PdZn/O-terminated diamond (001) interface by r2SCAN meta-GGA → interfacial energy γ -1.16 J m⁻²